Simulation summary

When C2KRb [P-1] is calculated with r2SCAN, the energy relative to the Pmmn order is 24.95 meV/atom.